Simulation summary

Compound & Symmetry & System & Functional & Remark & Result \\
\hline
α-cristobalite SiO$_2$(101) surface with 4.9 single silanol groups/nm² & - & reaction O-Al(iBu)2* → O-AlH(iBu)* + Me2C=CH2 (β-hydride elimination; following O-H* + Al(iBu)3 → O-Al(iBu)2* + isobutane; the grafted Al is bonded to one O and one OH of the surface), cell area 1.63 nm² & HSE06-D3(BJ)//r²SCAN+rVV10 with a CCSD(T) cluster correction & not checked against measurements; a higher saddle may lie on the way; the path ends above the lowest product, and the step's own rise may be far lower & overall E$_a$ (max. rise from any state to a later state, incl. desorption) 2.02 eV \\
bare Co(0001) surface & - & O atom (in CO; bonded to C; one of 2 alike) of the adsorbed product of the step Co(C5H5)(CO)* → Co(C5H5)* + CO* (earlier: CoCp(CO)2 dissociates at its bond to CO), 1.19 nm⁻² coverage & RPBE ΔSCF on r²SCAN+rVV10 geometries & its lab check passed, but had no case like this; the product may have lower forms & O 1s binding energy (referenced to the Fermi level, calibrated to one measured line) 531.97 eV \\
the gas-phase protolysis MoCl3F3 + HCl → MoCl4F2 + HF & - & - & ωB97X-D3(BJ) & - & Mo-Cl distance (new bond, first product) 2.26 angstrom; Mayer bond order between the newly bonded Mo and Cl atoms in the first product 1.16; Hirshfeld charge of Mo in the first product 0.85 e; length of the newly formed H–F bond in the second product 0.93 angstrom; H-F Mayer BO (bond formed, product 2) 0.97 \\
aminated monoclinic HfO2(001), with 3.8 bridging NH2 and 3.8 bridging OH per nm² & - & band of the symmetric N-H stretch of NH2 bonded to two Hf (3 modes per cell) at the reacting site before the step N-H* + HfCl4 → N-HfCl3* + HCl, 1.1 nm² cell & PBEsol & not checked against measurements & I$_{IR}$ per cell (E ⊥ surface) 5.1 km/mol \\
Ti substituting for Ru at the Σ7 (321)[-111] symmetric tilt grain boundary in CsCl-type RuAl & - & 3.0 solute atoms per nm² & PBEsol + Landauer transport & the same calculation in r2SCAN missed its lab check on pure metals' clean boundaries; the solute changed the boundary's structure; may not be converged & ΔRA relative to the clean boundary 0.36 fΩ m²; specific resistance 1.42 fΩ m²; average electron reflection coefficient 66.1 %; Landauer conductance per unit cross-sectional area 0.4641 ×10¹⁵ S/m² \\
β-Si$_3$N$_4$(0001) with F and NH coverages of 6.0 and 6.0 nm⁻², respectively & - & etch step (*N)SiF3 + Cl(g) → *N• + SiClF3(g) (Cl• breaking the last Si-N back bond, from the Si side; once the site has reacted with 2 HF), 1.50 nm² supercell & transition-state theory on RPBE//r²SCAN+rVV10 & r2SCAN+rVV10 missed its lab check on barriers; semilocal DFT tends to lower or remove radicals' barriers & log10 of the unimolecular rate constant in s⁻¹ at 25 °C, adsorbed state to transition state 6.9; log10 of the unimolecular rate constant in s⁻¹ at 250 °C, adsorbed state to transition state 9.2 \\
disilicon dinitride oxide & #36 & substitutional nickel impurity at the silicon site, charge -1, spin 3/2, about C1 symmetry, nucleus: N with 2 Si at 1.68 Å and 1 Ni at 1.87 Å, 1.87 Å from the atom with the most spin & HSE06 & - & ¹⁴N HFC principal value A$_{ii}$ (lowest in magnitude) 7.49 MHz; ¹⁴N principal hyperfine coupling constant (middle by magnitude) 10.0 MHz; largest-magnitude principal component of the nitrogen-14 hyperfine interaction 15.2 MHz; core contribution to A$_{iso}$(¹⁴N) -2.99 MHz \\
clean rutile TiO$_2$ (110) surface & - & ordered monolayer of the sulfonic acid C4H10O3S (R-SO3H → RSO3* + H*, R = butyl, H* on a surface anion), molecular coverage 2.61 nm⁻², 1 per periodic cell & rev-vdW-DF2 & not checked against measurements; sensitive to the slab's thickness & per-molecule reaction energy ΔE$_r$ (from the uncoated surface and gaseous reactant, ΔE$_r$ < 0 favorable) -2.45 eV; ΔE$_{rxn}$ per unit area (vs uncoated surface + gas, negative if exothermic) -6.4 eV/nm² \\
amorphous mixed oxide of indium, gallium and zinc in the atomic proportions 1:4:1 & - & O atom (bonded to 2 Ga and 1 Zn; 3.50 Å from the defect) at interstitial H (charge +1; as a hydroxyl; nearest metals Ga at 2.3 Å, In at 2.8 Å, Ga at 3.0 Å, Zn at 3.1 Å and Ga at 3.2 Å) & r2SCAN & such values missed their lab check; a learned potential made the glass; includes a lasting rearrangement of the glass & ¹⁷O QCC (C_Q) 6.27 MHz; η$_Q$ 0.54 \\
bare AlN(10-10) & - & ordered monolayer of the thiol C6H6S (R-SH → RS* + H*, R = phenyl, H* on a surface anion) & r²SCAN+rVV10 on rev-vdW-DF2 geometries & not checked against measurements; a small difference, which magnifies errors & differential reaction energy per molecule from 2.59 to 3.24 molecules/nm² (negative = favorable) -2.7 eV; differential reaction energy per molecule from 3.24 to 4.32 molecules/nm² (negative = favorable) -3.0 eV \\
bare GaN (10$\bar{1}$0) substrate & - & O atom (bonded to C; one of 5 alike) of intact adsorbed Mo(CO)6, 1.01 nm⁻² coverage & r²SCAN+rVV10 & - & d(O–C) 1.17 angstrom; vertical distance above the highest heavy atom of the adsorbate-free surface 2.0 angstrom \\
clean (10$\bar{1}$0) surface of wurtzite ZnO & - & surface O atom (bonded to 3 Zn, and to Zr of the adsorbate; 0.1 Å below the adsorbate-free surface's top heavy atom) beside the adsorbed product of the step Zr(NMe2)4 → Zr(NMe2)3* + NMe2*, 0.75 nm⁻² coverage & r²SCAN+rVV10 & the product may have lower forms & smallest bonded O–Zn distance 1.98 angstrom; longest O-Zn bond distance 2.05 angstrom; r(O_surf–Zr_ads) 2.11 angstrom \\
silicon & - & silicon self-interstitial adjacent to an antimony substitutional, M$_{tot}$ = 0 μ_B at q = +3, M$_{tot}$ = 1 μ_B at q = +2, metastable state at q = +2 & DD-r²SCAN & the pair isn't bound at some charges & mass-weighted displacement ΔQ between charge states +3 and +2 2.84 amu^½ Å; largest single-atom relaxation between charge states +3 and +2 0.48 angstrom \\
diamond(001)-2×1 with the rest of the surface covered by H & - & reaction C2H4(g) → C2H4* (addition to dangling bonds; one C atom bonds to each site) at the two atoms of one dimer (bare C and bare C), 1.01 nm² supercell & r²SCAN+rVV10 & this method missed its lab check on barriers & E$_a$ (relative to the adsorbed state) 1.56 eV; energy of the transition state above the separated reactants 1.34 eV; energy barrier of the reverse step 4.52 eV; overall reaction barrier, maximum energy rise from any state to a subsequent state 1.56 eV \\
rutile tin dioxide & - & substitutional silver impurity at the tin site, spin magnetic moments of 0 and 1 μB in charge states +1 and 0, respectively & HISS & a lower electronic state was found; such values missed their lab check & Franck–Condon relaxation energy in charge state +1 after a vertical transition from charge state 0 0.94 eV; S$_{HR}$ in charge state +1, from the geometry of charge state 0 17; 1D effective phonon energy ħΩ, charge +1, +1/0 CCD 50 meV; Franck–Condon relaxation energy in charge state 0 after a vertical transition from charge state +1 1.02 eV; S$_{HR}$ in charge state 0, from the geometry of charge state +1 19; 1D effective phonon energy ħΩ, charge 0, +1/0 CCD 47 meV \\
the reaction Ni(CH2CHCH2)(Cp)* → Ni(CH2CHCH)(Cp)* + H* on Ni-terminated δ-Ni2Si(100) (axes b < a < c) precovered with 22.9 Ni per nm² & - & 1.05 nm² cell & r²SCAN+rVV10//rev-vdW-DF2 & the same calculation in rev-vdW-DF2 missed its lab check on clean surfaces' barriers; the barrier may be too high, as the path starts above the reactants' lowest state; may include the slab's own magnetism; the program warned about an electronic state; it binds differently on the clean surface & difference in gas-referenced transition-state energy between the covered and clean surfaces (covered − clean) -0.52 eV \\
bare amorphous InGaZnO4 & - & surface O atom (bonded to 3 Zn, and to Hf of the adsorbate; 1.6 Å below the adsorbate-free surface's top heavy atom) beside the adsorbed product of the step Hf(NMe2)3* → Hf(NMe2)2* + NMe2* (earlier: Hf(NMe2)4 dissociates at its bond to NMe2), coverage 0.86 per nm² & PBEsol ΔSCF on r²SCAN+rVV10 geometries & its lab check passed, but had no case like this; one small patch, and a learned potential made the glass; the product may have lower forms & O 1s BE (vs. E$_{vac}$ of the adsorbate-free surface, one-point calibration to experiment) 536.04 eV; O 1s relative binding energy (substrate line set to zero) -0.05 eV \\
indium gallium oxide (amorphous, 3 In per 1 Ga) & - & H atom (neighbours In at 1.94 Å (which has 5 O), In at 2.21 Å (5 O); nearest O at 2.78 and 2.91 Å) at an O vacancy holding one H (charge +1; as H on metal; the missing O was bonded to 4 In; nearest metals In at 2.2 Å, In at 2.4 Å, In at 2.6 Å, In at 2.7 Å and Ga at 2.9 Å) & r2SCAN & such values missed their lab check, which had only other elements; a learned potential made the glass & C_Q (e²qQ/h) of ²H 0.037 MHz; η$_Q$ 0.31 \\
InMe3 adsorbed on bare Nb(110) & - & coverage 0.81 per nm², intact & rev-vdW-DF2 & the same calculation in r2SCAN+rVV10 missed its lab check; at best metastable, as a reacted form is lower in r2SCAN+rVV10 & E$_{slab}$+ads − E$_{slab}$ − E$_{ads}$,free -1.93 eV \\
InN(0001)-(2×2):H with N adatoms & - & reaction B(C2H5)3(g) + H* → B(C2H5)2* + C2H6(g) (exchange with a surface group; the molecule's C atom bonds to the surface group's H atom, and the rest of the molecule stays on the surface) at a surface N adatom, 1.30 nm² supercell & transition-state theory on r²SCAN+rVV10 & not checked against measurements & log10 of the rate coefficient in s⁻¹ for crossing the barrier out of the adsorbed state at 400 °C -0.1; log10 of the rate coefficient in s⁻¹ for crossing the barrier out of the adsorbed state at 550 °C 2.4; log10 of the rate coefficient in s⁻¹ for crossing the barrier out of the adsorbed state at 700 °C 4.1 \\
corundum (alumina) & - & substitutional carbon impurity at the oxygen site, spin magnetic moments of 0 and 1 μB in charge states +4 and +3, respectively & HISS & it has rearranged away from the named sites; the same atoms are lower as another defect; an unsure charge correction; such values missed their lab check & Franck–Condon relaxation energy in charge state +4 after a vertical transition from charge state +3 1.86 eV; S$_{HR}$ in charge state +4, from the geometry of charge state +3 29; 1D effective phonon energy ħΩ, charge +4, +4/+3 CCD 57 meV; Franck–Condon relaxation energy in charge state +3 after a vertical transition from charge state +4 2.07 eV; S$_{HR}$ in charge state +3, from the geometry of charge state +4 31; 1D effective phonon energy ħΩ, charge +3, +4/+3 CCD 62 meV \\
bare Mo(110) & - & band of the N-C stretch of CH3 bonded to N (one mode per cell) at the reacting site after the step NMe2* → NMe* + CH3* (earlier: NMe2 is adsorbed alone), 1.1 nm² cell & r²SCAN+rVV10 & such values missed their lab check in r2SCAN+rVV10; the product may have lower forms & vibrational frequency in the harmonic approximation 1072 cm-1 \\
P-doped CdTe (F-43m, 2.3×10²⁰ cm⁻³, 1.56% of Te sites substituted) & - & ordered neutral dopants, r2SCAN+rVV10 lattice parameters of the pristine host, spin-orbit coupling neglected & LAK on r²SCAN geometries & not checked against measurements & depth of E$_F$ below the valence-band edge for rigid undoped-host bands with the same hole count 0.080 eV; Fermi-level density of states N(E$_F$) for the same number of holes in rigid host bands 4.3e+21 per eV per cm³ \\
HfS2 (P-3m1) with V on 4.17% of the Hf sites (6.2×10²⁰ cm⁻³) & - & bulk layered crystal, periodic array of neutral dopants, at the undoped r2SCAN+rVV10 lattice, no spin-orbit coupling & r²SCAN on r²SCAN+rVV10 geometries & not checked against measurements & theoretical average energy of the lowest majority-spin dopant band in the gap above the VB edge 0.12 eV; theoretical E$_{IB}$,bottom − E$_V$ for the lowest majority-spin impurity band in the gap 0.05 eV; theoretical upper band edge of the lowest majority-channel dopant band within the bandgap, referenced to the VBM 0.19 eV; occupation of the lowest in-gap majority-spin impurity band 50 %; vanadium share of the lowest majority-spin impurity-derived band in the band gap 70 %; share of the lowest majority-spin impurity band in the gap residing on V's neighboring atoms 14 % \\
the reaction Ru(CH3)Cp(CO)2* → Ru(CH2)Cp(CO)2* + H* on Ru(0001) precovered with 7.5 CO per nm² & - & 1.59 nm² cell & optB88-vdW//rev-vdW-DF2 & the same calculation in rev-vdW-DF2 missed its lab check on clean surfaces' barriers & activation energy from the adsorbed reactant 0.51 eV; saddle-point energy with respect to the gaseous reactant -1.72 eV; difference in gas-referenced transition-state energy between the covered and clean surfaces (covered − clean) 0.53 eV \\
copper & #225 & pair of substitutional Zr and Cl atoms on the Cu sublattice, 108-site supercell, 4.00 Å apart on lattice sites 3.57 Å apart, no shared host neighbours & RPBE on rescaled r²SCAN geometries & the same calculation in r2SCAN missed its lab check on indium's pairs in Cu and Ag & binding energy (positive for attraction) -0.126 eV \\
gas-phase reaction CHCCHCCO → CHCCCCO + H & - & - & a collision-limit estimate on ωB97M-V//PBE0-D3(BJ) with Lindemann falloff & not checked against measurements & log k upper limit (base 10, k in s⁻¹) at 300 °C and 100 Pa N$_2$ -15.0 \\
first transition state in the aqueous cleavage of the Si-Sb bond of SiH2(OH)-SbH2 (a cluster model of antimony-doped silicon) by HF with H3O⁺ & - & 3 further explicit waters, etchant at 1 mol/L, its parts already together, associative path; at this point: Si-F forms and H transfer & ωB97M-V/SMD//B3LYP-D4 & - & Wiberg bond index of the Si–Sb bond to the leaving group 0.98; IAO charge on the central Si atom 0.88 e; net atomic charge of the leaving Sb from IAO population analysis 0.18 e; Si-F WBO (bond being formed) 0.20 \\
4H-SiC & P63mc & Cl on C's site next to Sc on Si's site, 4H polytype, charge -1, spin 1/2, on the hexagonal site of C and the quasi-cubic site of Si, about C1 symmetry, nucleus: Si with 4 C at 1.88 to 1.89 Å and 1 Si at 2.63 Å, 2.63 Å from the atom with the most spin & PBEsol on HSE06 geometries & - & local spin population from Voronoi analysis 0.052 electrons \\
zero-bias junction of w-Zn$_{0.67}$Mg$_{0.33}$O(0001) with Ti-terminated TiC(111) on both sides & - & single-domain film of 8 cation layers, zigzag-chain ordering of the minority cation, NaCl-type TiC coherently strained to the film & PBEsol on r²SCAN+rVV10 geometries & the same calculation in HSE06 missed its lab check; the electrode is strained by up to 6.1%; an interface reacted; carriers spilled into the film in r2SCAN+rVV10, so barriers and fields reflect a pinned band edge, not the interface & electron barrier Φ$_e$ at the interface with negative bound polarization charge -1.04 eV; electron injection barrier at the electrode to which the polarization points -0.07 eV; hole barrier height for polarization directed away from the interface 2.63 eV; hole SBH at the interface on the head side of the polarization vector 1.66 eV \\
amorphous mixed oxide of indium, gallium and zinc in the atomic proportions 1:1:4 & - & H atom (neighbours Zn at 1.63 Å (which has 3 O), Ga at 1.74 Å (4 O); nearest O at 2.32 and 2.47 Å) at an O vacancy holding one H (charge -1; as H on metal; the missing O was bonded to 2 Ga and 2 Zn; nearest metals Zn at 1.3 Å, Ga at 1.9 Å, Ga at 2.4 Å, Zn at 2.5 Å and Zn at 2.9 Å) & r2SCAN & such values missed their lab check, which had only other elements; a learned potential made the glass; metals trap two of the electrons, and in HSE06 such forms are almost never as stable as charge +1 & C_Q (e²qQ/h) of ²H 0.063 MHz; η$_Q$ 0.33 \\
h-boron nitride & #194 & antisite boron on the nitrogen sublattice, at the measured lattice, charge +1, spin 1/2, about C1 symmetry, nucleus: B with 3 B at 1.69 to 1.83 Å and 1 N at 1.77 Å, part of the defect and with the most spin & HSE06 & the state is in doubt; in a test radical the isotropic part was over 25% off the all-electron value & ¹¹B isotropic HFCC 12.8 MHz; A$_{dip}$(¹¹B) (A∥ = A$_{iso}$ + 2A_dip) 33.4 MHz \\